DFT results

crystal, theory, remark, result
amorphous In0.59Sn0.31Zn0.1Ox, r2SCAN with HSE06's shift, a learned potential made the glass, theoretical optical band gap E_g from the Tauc plot 2.05 eV; index of refraction (n) for 633 nm light 2.123
amorphous Al0.45B0.27Si0.23Ba0.05O1.59, r2SCAN with HSE06's shift, a learned potential made the glass, theoretical optical band gap E_g from the Tauc plot 6.49 eV; index of refraction (n) for 633 nm light 1.565
"amorphous hafnium zirconium oxynitride (Zr/(Hf+Zr) = 0.14, N/(N+O) = 0.22)", r2SCAN with HSE06's shift, a learned potential made the glass, theoretical optical band gap E_g from the Tauc plot 3.82 eV; index of refraction (n) for 633 nm light 2.301
amorphous Hf45Ti39Zr16 oxide, r2SCAN with HSE06's shift, a learned potential made the glass, theoretical optical band gap E_g from the Tauc plot 4.26 eV; index of refraction (n) for 633 nm light 2.203
amorphous Sn0.68In0.21Al0.11O1.84, r2SCAN with HSE06's shift, a learned potential made the glass, theoretical optical band gap E_g from the Tauc plot 2.31 eV; index of refraction (n) for 633 nm light 2.059
amorphous Se0.39Te0.29Ge0.22Sb0.1, r2SCAN with HSE06's shift, "a learned potential made the glass; this method failed a lab check: Tauc gap, between like materials", theoretical optical band gap E_g from the Tauc plot 1.02 eV
amorphous As31Se59Te10, r2SCAN with HSE06's shift, "a learned potential made the glass; this method failed a lab check: Tauc gap, between like materials", theoretical optical band gap E_g from the Tauc plot 1.38 eV
amorphous La0.37Hf0.34Al0.29O1.67, r2SCAN with HSE06's shift, a learned potential made the glass, theoretical optical band gap E_g from the Tauc plot 5.60 eV; index of refraction (n) for 633 nm light 1.969
amorphous Sb0.58Se0.42, r2SCAN with HSE06's shift, "a learned potential made the glass; this method failed a lab check: Tauc gap, between like materials", theoretical optical band gap E_g from the Tauc plot 0.514 eV
amorphous Ba0.34Zr0.08Te0.58O1.66, r2SCAN with HSE06's shift, a learned potential made the glass, theoretical optical band gap E_g from the Tauc plot 3.81 eV; index of refraction (n) for 633 nm light 1.969
amorphous S0.63Ge0.19Se0.18, r2SCAN with HSE06's shift, "a learned potential made the glass; this method failed a lab check: Tauc gap, between like materials", theoretical optical band gap E_g from the Tauc plot 2.24 eV
amorphous Hf52Ta27Al21 oxide, r2SCAN with HSE06's shift, a learned potential made the glass, theoretical optical band gap E_g from the Tauc plot 5.00 eV; index of refraction (n) for 633 nm light 2.037
amorphous In56Sn25Zr19 oxide, r2SCAN with HSE06's shift, a learned potential made the glass, theoretical optical band gap E_g from the Tauc plot 2.75 eV; index of refraction (n) for 633 nm light 2.091
amorphous Hf0.51Al0.27Zr0.17Si0.05O1.86, r2SCAN with HSE06's shift, a learned potential made the glass, theoretical optical band gap E_g from the Tauc plot 5.46 eV; index of refraction (n) for 633 nm light 1.996
amorphous zirconium hafnium oxide (Hf/(Zr+Hf) = 0.14), r2SCAN with HSE06's shift, a learned potential made the glass, theoretical optical band gap E_g from the Tauc plot 5.09 eV; index of refraction (n) for 633 nm light 2.185
amorphous Se0.33Ga0.3Ge0.25Te0.12, r2SCAN with HSE06's shift, "a learned potential made the glass; this method failed a lab check: Tauc gap, between like materials", theoretical optical band gap E_g from the Tauc plot 1.03 eV